Ag1 Cu1 Ga2 Se4 (I-4, no. 82), (001) biaxial strain, ε = -2% by DFT-PBEsol => strain energy Es 4.103 meV/atom, mean in-plane stress σ∥ (positive = tensile) -1.436 GPa